{"formula": "a shorted capacitor of wurtzite Al0.67Sc0.33N (0001) between Mo(110) electrodes", "case": "8 cation planes thick, ordered alloy with zigzag chains of the rarer cation, bcc Mo strained to fit the film, single domain, with 1/3 F added for each outermost cation at its top interface", "xc": "TASK on r²SCAN+rVV10 geometries", "remark": "not checked against measurements; an interface reacted", "difference in electron barrier height averaged over both contacts (upward minus downward polarisation) [eV]": -0.05}
{"formula": "W/o-Hf0.5Zr0.5O2/W stack in short circuit ((001)-oriented Pca2_1 film, (110)-oriented metal)", "case": "8 cation planes thick, ordered alloy, bcc W strained to fit the film, abrupt single-domain model, polarization counted from cubic fluorite, with Pt in place of the metal of the electrode's first plane at its top interface", "xc": "TASK on r²SCAN+rVV10 geometries", "remark": "not checked against measurements; an electrode reconstructed", "difference in electron barrier height averaged over both contacts (upward minus downward polarisation) [eV]": 0.32}
{"formula": "slab of Pca2_1 Hf0.5Zr0.5O2(111) in contact on both sides with the (111) surface of short-circuited platinum electrodes", "case": "6 cation planes thick, ordered alloy, fcc Pt strained to fit the film, abrupt single-domain model, polarization counted from cubic fluorite, with Y in place of all the outermost cations and 1/2 O removed for each outermost cation at its top interface", "xc": "PBEsol on r²SCAN+rVV10 geometries", "remark": "not checked against measurements; an electrode reconstructed", "difference in electron barrier height averaged over both contacts (upward minus downward polarisation) [eV]": -0.33, "energy difference between the two polarisation directions (upward minus downward) [J/m²]": 0.02}
{"formula": "zero-bias junction of FE Hf0.5Zr0.5O2(001) (Pca2_1) with Ti-terminated TiN(111) on both sides", "case": "8 cation planes thick, ordered alloy, rock-salt TiN strained to fit the film, abrupt single-domain model, polarization counted from cubic fluorite, with 1/2 O removed and 1/2 F added for each outermost cation at its top interface", "xc": "TASK on r²SCAN+rVV10 geometries", "remark": "not checked against measurements", "difference in electron barrier height averaged over both contacts (upward minus downward polarisation) [eV]": 0.22}
{"formula": "Ru/o-Hf0.5Zr0.5O2/Ru stack in short circuit ((111)-oriented Pca2_1 film, (0001)-oriented metal)", "case": "6 cation planes thick, ordered alloy, hcp Ru strained to fit the film, abrupt single-domain model, polarization counted from cubic fluorite, with Nb in place of the metal of the electrode's first plane at its top interface", "xc": "r²SCAN+rVV10", "remark": "not checked against measurements", "difference in electron barrier height averaged over both contacts (upward minus downward polarisation) [eV]": 0.00, "energy difference between the two polarisation directions (upward minus downward) [J/m²]": 0.22, "top-electrode voltage that equalises the energies of the two polarisation states (to first order) [V]": -0.31}
{"formula": "wurtzite Al0.67Sc0.33N(0001) thin-film capacitor with its top and bottom Pt(111) electrodes shorted together", "case": "8 cation planes thick, ordered alloy with zigzag chains of the rarer cation, fcc Pt strained to fit the film, abrupt single-domain model, with Ta in place of the metal of the electrode's first plane at its top interface", "xc": "TASK on r²SCAN+rVV10 geometries", "remark": "not checked against measurements; an electrode reconstructed", "difference in electron barrier height averaged over both contacts (upward minus downward polarisation) [eV]": 0.35}
{"formula": "wurtzite-phase Al0.67Sc0.33N (0001) layer between two grounded Ti-terminated TiN (111) contacts", "case": "8 cation planes thick, ordered alloy with zigzag chains of the rarer cation, rock-salt TiN strained to fit the film, single domain, with Si in place of all the outermost cations at its top interface", "xc": "TASK on r²SCAN+rVV10 geometries", "remark": "not checked against measurements; the electrode is strained by up to 5.6%; an interface reacted; carriers spilled into the film in r2SCAN+rVV10, so barriers and fields reflect a pinned band edge, not the interface", "difference in electron barrier height averaged over both contacts (upward minus downward polarisation) [eV]": 0.67}
{"formula": "Ru/o-HfO2/Ru stack in short circuit ((111)-oriented Pca2_1 film, (0001)-oriented metal)", "case": "6 cation planes thick, hcp Ru strained to fit the film, abrupt single-domain model, polarization counted from cubic fluorite, with 1/2 F added for each outermost cation at its top interface", "xc": "PBEsol on r²SCAN+rVV10 geometries", "remark": "not checked against measurements", "difference in electron barrier height averaged over both contacts (upward minus downward polarisation) [eV]": -0.24, "energy difference between the two polarisation directions (upward minus downward) [J/m²]": -0.31}
{"formula": "short-circuited CoSi2/o-Hf0.5Zr0.5O2/CoSi2 heterostructure (polar Pca2_1 phase, Si-terminated electrodes, all layers (001)-oriented)", "case": "8 cation planes thick, ordered alloy, fluorite-type CoSi2 strained to fit the film, abrupt single-domain model, polarization counted from cubic fluorite, with 1/2 N added for each outermost cation at its top interface", "xc": "LDA on r²SCAN+rVV10 geometries", "remark": "not checked against measurements; the electrode is strained by up to 5.1%", "difference in electron barrier height averaged over both contacts (upward minus downward polarisation) [eV]": -0.15, "energy difference between the two polarisation directions (upward minus downward) [J/m²]": 0.59}